Simulation summary

We ran RPBE-D3//r2SCAN+rVV10 on Zr(NEtMe)4 adsorbed on hydroxylated anatase TiO2(001), with 4.7 terminal OH per nm² (undissociated, 0.39 molecules/nm²) (remark: not checked against measurements; the gap nearly closes, so it's sensitive to the cell and method; the real surface's reconstruction is left out; at best metastable, as a reacted form is lower in r2SCAN+rVV10) and found that its ΔE_ads (negative means binding) is -1.10 eV.

We ran ωB97M-V//r2SCAN+rVV10 on SiHCl3 adsorbed on a bare Si0.5Ge0.5(100) slab, p(2×2), dimers buckled (undissociated, 0.82 molecules/nm²) (remark: the same calculation in r2SCAN+rVV10 missed its lab check; one random arrangement of the alloy; at best metastable, as a reacted form is lower in r2SCAN+rVV10) and found that its ΔE_ads (negative means binding) is -0.61 eV.

When Hf(NEtMe)4 adsorbed on amorphous SiO2 with 4.1 OH per nm² (undissociated, 0.69 molecules/nm²) is calculated with r2SCAN+rVV10 (remark: this method missed its lab check; one small patch, and a learned potential made the glass; the surface is metastable, as it has a lower form; at best metastable, as a reacted form is lower in r2SCAN+rVV10), the ΔE_ads (negative means binding) is -1.55 eV.

When H2 on β-Mo2N(001) with both Mo and N atoms in the terminating layer is calculated with optB88-vdW//rev-vdW-DF2 (remark: the same calculation in rev-vdW-DF2 missed its lab check), the binding energy to the surface (negative if bound) is -0.55 eV.

We ran r2SCAN+rVV10 on SiH3(NMe2) adsorbed on AlN(0001), with NH2 on three in four of the top Al atoms and NH3 on the rest (undissociated, 1.00 molecules/nm²) (remark: not checked against measurements; the slab has an unscreened polarization field) and found that its ΔE_ads (negative means binding) is -0.52 eV.

We ran r2SCAN+rVV10//rev-vdW-DF2 on the MoF6 adsorbate on Mo(110) (remark: the same calculation in rev-vdW-DF2 missed its lab check; an adsorbed state has a lower form, perhaps behind a barrier) and found that its binding energy to the surface (negative if bound) is -3.37 eV and its formation energy relative to Mo(s), HF(g) and H2(g) is -4.91 eV.

When SiH2Cl2 on an initially clean (110) surface of RuAl (undissociated, 1.00 molecules/nm²) is calculated with vdW-DF2 (remark: the same calculation in r2SCAN+rVV10 missed its lab check; at best metastable, as a reacted form is lower in r2SCAN+rVV10), the ΔE_ads (negative means binding) is -0.43 eV.

When SiCl2F2 adsorption on Si-terminated MnP-type RhSi(011), axes ordered b < a < c is calculated with optB88-vdW//rev-vdW-DF2 (remark: the same calculation in rev-vdW-DF2 missed its lab check), the binding energy to the surface (negative if bound) is -0.48 eV and the E_f (vs. HF(g), SiH4(g), HCl(g), H2(g)) is -4.77 eV.